First-principles data

At the r²SCAN+rVV10 level, SiMe2(NMe2)2 adsorbed on α-cristobalite SiO2(101) with 4.9 single silanols per nm² (coverage 0.61 × 10¹⁴ cm⁻², molecular state) shows a minimum H-bond length, surface O-H···N (H···acceptor distance) of 1.45 angstrom, a maximum change in Si–N bond length upon adsorption of 0.068 angstrom and a maximum change in C–N bond length upon adsorption of 0.025 angstrom.